Calculated properties

compound & space group & case & functional & remark & result \\
\hline
MoWSi4 & Cmmm & - & GGA-PBEsol & doubtful & density of states within about 0.2 eV of the Fermi level 0.086 states/eV per atom \\
HfZrC$_2$ (hafnium zirconium carbide) & P-6m2, #187 & (11-20) facet, slab thickness = 10.0 Å & LDA & - & density of states within about 0.2 eV of the Fermi level 0.396 states/eV per atom \\
CoPtGeSi & Pmn2$_1$, #31 & - & optB86b-vdW & - & density of states within about 0.2 eV of the Fermi level 0.225 states/eV per atom \\
γ-CuTi-type ZrAg & - & - & r²SCAN & - & density of states within about 0.2 eV of the Fermi level 0.543 states/eV per atom; mean Fermi velocity 5.052 10⁵ m/s \\